low-density a-InGaZnO4 (ρ = 5.53 g/cm³), O atom (neighbours Ga at 1.82 Å (which has 4 O), Zn at 1.98 Å (5 O), In at 2.14 Å (4 O); 2.4 Å from the defect) at an O vacancy (charge 0; the missing O was bonded to 1 In and 2 Ga; nearest metals Ga at 1.6 Å, In at 1.7 Å, Ga at 2.5 Å, Zn at 3.0 Å and Ga at 3.5 Å); r2SCAN (remark: such values missed their lab check; a learned potential made the glass); quadrupole coupling C_Q of ¹⁷O: 5.30 MHz; field-gradient asymmetry η: 0.33